Computed values

Calculations on ordered Ga0.5Al0.5N [R3m, no. 160] (ordering with R3m symmetry, 12% of pairs unlike) with SevenNet-0 (machine-learned potential) yield an energy relative to the R3m order with 38% unlike pairs of 6.074 meV/atom.